Within MACE-MPA-0 (machine-learned potential), tetragonal InRhZr$_4$ (P4/mmm, no. 123) is found to have a bulk modulus of 125 GPa.

Within N12, tetragonal Pd$_2$Ta (I4/mmm, no. 139) is found to have a bulk modulus of 217 GPa.

Ba4O3 (P-43m) was studied in MACE-MPA-0 (machine-learned potential), where its bulk modulus equals 23 GPa.

Within PET-MAD-S 1.6 (machine-learned potential), tetragonal GeTeY (P4/nmm, no. 129) is found to have a bulk modulus of 57 GPa.